DFT results

Compound & Case & Functional & Remark & Interaction energy at a separation of 0.7 Å [eV] & Interaction energy at a separation of 0.8 Å [eV] & Interaction energy at a separation of 0.9 Å [eV] & Interaction energy at a separation of 1 Å [eV] & Interaction energy at a separation of 1.1 Å [eV] & Interaction energy at a separation of 1.2 Å [eV] \\
\hline
isolated neutral He–Se atom pair & lowest state found, referenced to the free atoms & scalar-relativistic CCSD(T) & not checked against measurements & 56.07 & 32.93 & 19.59 & 11.88 & 7.444 & 4.883 \\